DFT results

1. ZrAsO4 (No. 8), 600 K: r²SCAN median phonon group velocity (heat-carrying modes, κ_max direction) 2.3 km/s, κ-weighted median phonon lifetime for transport along the most conductive direction 2.8 ps
2. NaPO3 (No. 2), 300 K: r²SCAN κ-weighted median phonon group velocity for transport along the least conductive direction 1.9 km/s, κ-weighted median phonon lifetime for transport along the least conductive direction 4.4 ps
3. Hf (No. 191), 600 K: r²SCAN median phonon group velocity (heat-carrying modes, κ_max direction) 1.8 km/s, κ-weighted median phonon lifetime for transport along the most conductive direction 7.6 ps
4. CuN2O6 (No. 2), 300 K: r²SCAN+rVV10 median phonon group velocity (heat-carrying modes, κ_max direction) 2.8 km/s, κ-weighted median phonon lifetime for transport along the most conductive direction 4.2 ps
5. Gd2OSe2 (No. 62), 300 K: r²SCAN κ-weighted median phonon group velocity for transport along the least conductive direction 1.4 km/s, κ-weighted median phonon lifetime for transport along the least conductive direction 25 ps
6. MgSb2S4 (No. 12), 300 K: r²SCAN+rVV10 κ-weighted median phonon group velocity for transport along the least conductive direction 1.2 km/s, κ-weighted median phonon lifetime for transport along the least conductive direction 18 ps
7. MnBaO2Br (No. 63), 300 K: r²SCAN+U median phonon group velocity (heat-carrying modes, κ_max direction) 2.9 km/s, κ-weighted median phonon lifetime for transport along the most conductive direction 2.1 ps
8. Gd2BaS4 (No. 62), 300 K: r²SCAN+rVV10 κ-weighted median phonon group velocity for transport along the least conductive direction 1.5 km/s, κ-weighted median phonon lifetime for transport along the least conductive direction 21 ps